Calculated properties

ZnO in P6$_3$mc, no. 186, Cu solute atom at an Zn lattice site near the I1 SF on (0001), in the q = -1 charge state | DFT (r2SCAN) (remark: the charge may not stay on the guest) | magnetic moment of Cu at the site nearest the fault plane 0.29 μB | magnetic moment of Cu far from the fault 0.32 μB
TaSi$_2$ in P6$_2$22, no. 180, interstitial Cu diffusion | DFT (r2SCAN) | local magnetic moment on Cu in the transition state 0.0 μB | relaxation volume ΔV$_{rel}$ at the transition state 15.8 Å³ | nearest copper-silicon distance at the transition state 2.09 Å | nearest copper-tantalum distance at the transition state 2.49 Å